First-principles data

Crystal  Symmetry  Theory  Result
rhombohedral In3Sr3Ba  R-3m  r2SCAN  mean Bader basin volume V_Bader of Ba 33.6 Å^3; mean Bader basin volume V_Bader of Sr 25.2 Å^3; mean Bader basin volume V_Bader of In 55.5 Å^3
tetragonal Al2TiSi  I4/mmm  r2SCAN  mean Bader basin volume V_Bader of Ti 11.1 Å^3; mean Bader basin volume V_Bader of Al 13.6 Å^3; mean Bader basin volume V_Bader of Si 21.1 Å^3
AgCdCl4  P21/c  r2SCAN+rVV10  mean Bader basin volume V_Bader of Ag 16.7 Å^3; mean Bader basin volume V_Bader of Cd 16.0 Å^3; mean Bader basin volume V_Bader of Cl 27.8 Å^3
IrVSe4  Cm  r2SCAN+rVV10  mean Bader basin volume V_Bader of Ir 16.4 Å^3; mean Bader basin volume V_Bader of V 9.3 Å^3; mean Bader basin volume V_Bader of Se 24.5 Å^3
monoclinic V4Cu3YO12  C2/m  r2SCAN+U  mean Bader basin volume V_Bader of Y 11.6 Å^3; mean Bader basin volume V_Bader of Cu 9.6 Å^3; mean Bader basin volume V_Bader of V 6.8 Å^3; mean Bader basin volume V_Bader of O 10.6 Å^3
tetragonal Al3NiAc4O12  I4/mmm  r2SCAN+U  mean Bader basin volume V_Bader of Ni 7.2 Å^3; mean Bader basin volume V_Bader of Al 3.2 Å^3; mean Bader basin volume V_Bader of Ac 18.9 Å^3; mean Bader basin volume V_Bader of O 11.7 Å^3
monoclinic C3H8N4O2S  P21/c  r2SCAN+rVV10  mean Bader basin volume V_Bader of C 5.9 Å^3; mean Bader basin volume V_Bader of H 3.2 Å^3; mean Bader basin volume V_Bader of O 17.1 Å^3; mean Bader basin volume V_Bader of N 16.5 Å^3; mean Bader basin volume V_Bader of S 30.8 Å^3
La2PdZn3  Fmmm  r2SCAN  mean Bader basin volume V_Bader of La 23.3 Å^3; mean Bader basin volume V_Bader of Pd 26.1 Å^3; mean Bader basin volume V_Bader of Zn 21.0 Å^3
tetragonal Pd2Mg4Y  P42/mnm  r2SCAN  mean Bader basin volume V_Bader of Y 17.7 Å^3; mean Bader basin volume V_Bader of Mg 9.2 Å^3; mean Bader basin volume V_Bader of Pd 45.1 Å^3
trigonal Y3SI7  P3m1  r2SCAN+rVV10  mean Bader basin volume V_Bader of Y 15.7 Å^3; mean Bader basin volume V_Bader of S 37.3 Å^3; mean Bader basin volume V_Bader of I 49.4 Å^3
Zr3In  I4/mmm  r2SCAN  mean Bader basin volume V_Bader of Zr 20.6 Å^3; mean Bader basin volume V_Bader of In 28.5 Å^3
monoclinic DyNd2Tl3S6  C2/m  r2SCAN+rVV10  mean Bader basin volume V_Bader of Tl 30.1 Å^3; mean Bader basin volume V_Bader of Nd 19.1 Å^3; mean Bader basin volume V_Bader of Dy 15.8 Å^3; mean Bader basin volume V_Bader of S 29.9 Å^3
Sc2MgZn  P4/mmm  r2SCAN  mean Bader basin volume V_Bader of Sc 14.9 Å^3; mean Bader basin volume V_Bader of Mg 24.0 Å^3; mean Bader basin volume V_Bader of Zn 29.8 Å^3
monoclinic SmLiP4O12  C2/c  r2SCAN  mean Bader basin volume V_Bader of Li 3.1 Å^3; mean Bader basin volume V_Bader of Sm 15.0 Å^3; mean Bader basin volume V_Bader of P 2.8 Å^3; mean Bader basin volume V_Bader of O 16.1 Å^3
Sr2Mn2SnO8  C2/m  r2SCAN+U  mean Bader basin volume V_Bader of Sr 17.6 Å^3; mean Bader basin volume V_Bader of Mn 7.0 Å^3; mean Bader basin volume V_Bader of Sn 10.4 Å^3; mean Bader basin volume V_Bader of O 14.3 Å^3
tetragonal Ni9Fe2Cr  P4/mmm  r2SCAN  mean Bader basin volume V_Bader of Cr 9.8 Å^3; mean Bader basin volume V_Bader of Fe 10.1 Å^3; mean Bader basin volume V_Bader of Ni 11.3 Å^3
Ra2ZnP2  Ibam  r2SCAN+rVV10  mean Bader basin volume V_Bader of Ra 33.1 Å^3; mean Bader basin volume V_Bader of Zn 13.7 Å^3; mean Bader basin volume V_Bader of P 35.6 Å^3
HoNiSn  P-62m  r2SCAN  mean Bader basin volume V_Bader of Ho 16.4 Å^3; mean Bader basin volume V_Bader of Ni 18.2 Å^3; mean Bader basin volume V_Bader of Sn 23.8 Å^3
orthorhombic AgPSe  Pnma  r2SCAN  mean Bader basin volume V_Bader of Ag 22.4 Å^3; mean Bader basin volume V_Bader of P 18.9 Å^3; mean Bader basin volume V_Bader of Se 27.1 Å^3
hexagonal In3Mg6Ca2  P-62m  r2SCAN  mean Bader basin volume V_Bader of Ca 17.4 Å^3; mean Bader basin volume V_Bader of Mg 13.7 Å^3; mean Bader basin volume V_Bader of In 58.0 Å^3
monoclinic ordered AgTe0.5Se1.5  Cc  r2SCAN+rVV10  mean Bader basin volume V_Bader of Ag 19.3 Å^3; mean Bader basin volume V_Bader of Te 23.3 Å^3; mean Bader basin volume V_Bader of Se 24.9 Å^3
trigonal AgCoNa2H6  P-3m1  r2SCAN  mean Bader basin volume V_Bader of Na 9.9 Å^3; mean Bader basin volume V_Bader of Co 10.8 Å^3; mean Bader basin volume V_Bader of Ag 28.1 Å^3; mean Bader basin volume V_Bader of H 8.9 Å^3
Zr3Nb2Ge3  P63/mcm  r2SCAN  mean Bader basin volume V_Bader of Zr 16.9 Å^3; mean Bader basin volume V_Bader of Nb 16.0 Å^3; mean Bader basin volume V_Bader of Ge 22.1 Å^3
PbGa2HfCl8  P2/m  r2SCAN+rVV10  mean Bader basin volume V_Bader of Pb 24.9 Å^3; mean Bader basin volume V_Bader of Ga 24.5 Å^3; mean Bader basin volume V_Bader of Hf 11.5 Å^3; mean Bader basin volume V_Bader of Cl 32.4 Å^3
La2Pd4PtSn3  P-4m2  r2SCAN  mean Bader basin volume V_Bader of La 22.7 Å^3; mean Bader basin volume V_Bader of Pd 21.5 Å^3; mean Bader basin volume V_Bader of Pt 23.3 Å^3; mean Bader basin volume V_Bader of Sn 21.6 Å^3
hexagonal MnU3Sb5  P63/mcm  r2SCAN  mean Bader basin volume V_Bader of U 22.8 Å^3; mean Bader basin volume V_Bader of Mn 13.7 Å^3; mean Bader basin volume V_Bader of Sb 29.8 Å^3
tetragonal SnCaK2Se4  I-42m  r2SCAN+rVV10  mean Bader basin volume V_Bader of K 20.6 Å^3; mean Bader basin volume V_Bader of Ca 15.5 Å^3; mean Bader basin volume V_Bader of Sn 20.2 Å^3; mean Bader basin volume V_Bader of Se 38.2 Å^3
trigonal Sn2Pt3PdLa2  P3m1  r2SCAN  mean Bader basin volume V_Bader of La 20.8 Å^3; mean Bader basin volume V_Bader of Pd 20.7 Å^3; mean Bader basin volume V_Bader of Pt 24.2 Å^3; mean Bader basin volume V_Bader of Sn 21.2 Å^3
monoclinic Ga5Au13  Pm  r2SCAN  mean Bader basin volume V_Bader of Au 18.8 Å^3; mean Bader basin volume V_Bader of Ga 12.5 Å^3
tetragonal ZnRh5Fe2  I4/mmm  r2SCAN  mean Bader basin volume V_Bader of Fe 9.9 Å^3; mean Bader basin volume V_Bader of Rh 15.4 Å^3; mean Bader basin volume V_Bader of Zn 10.6 Å^3
tetragonal Pt2DyGe2  P4/nmm  r2SCAN  mean Bader basin volume V_Bader of Dy 16.8 Å^3; mean Bader basin volume V_Bader of Pt 22.5 Å^3; mean Bader basin volume V_Bader of Ge 15.0 Å^3
Rb2Pm2US6  C2/m  r2SCAN+rVV10  mean Bader basin volume V_Bader of Rb 28.9 Å^3; mean Bader basin volume V_Bader of Pm 18.6 Å^3; mean Bader basin volume V_Bader of U 19.7 Å^3; mean Bader basin volume V_Bader of S 34.5 Å^3